First-principles data

* CHCCH(a) → CHC(a) + CH(a) on the ruthenium (10-11) surface: r2SCAN+rVV10//rev-vdW-DF2 (remark: the same calculation in rev-vdW-DF2 missed its lab check; no saddle, as the path falls straight to the products) proposed-path barrier height above the adsorbed initial state 0.74 eV
* vertical stack of monolayer HfS2 (top) and polar monolayer CuInP2S6 (bottom), √3×√3 on 1×1 cells, rotated by 30°, the polar layer strained to fit, as the polar layer's dipole switches from away from HfS2 to toward it: rev-vdW-DF2 with spin-orbit coupling (remark: not checked against measurements) change in valence band offset (HfS2 VBM minus polar-layer VBM) -0.441 eV, variation of the conduction band offset (CBO), taken as HfS2 minus the polar layer -0.501 eV, atom-averaged electrostatic potential shift, HfS2 minus polar layer 0.490 V